Simulation summary

bare Cu(111) versus hydroxylated wurtzite ZnO(0001), with 5.6 bridging OH per nm², initial uptake of (cyclopentadienyl)tris(dimethylamido)hafnium with no inhibitor, gas-phase precursor at a pressure of 10 Pa by transition-state theory on optB88-vdW//r2SCAN+rVV10 (no better than guessing on published processes) (remark: r2SCAN+rVV10 missed its lab check on sticking probabilities; first steps on ideal surfaces, not a film's selectivity; this approach missed its lab check on selectivity; uptake on Cu(111) may be too high) → log10 of the uptake rate on Cu(111) over that on ZnO (150 °C) -0.1, log10 of the uptake rate on Cu(111) over that on ZnO (250 °C) -0.8, log10 of the uptake rate on Cu(111) over that on ZnO (350 °C) -1.6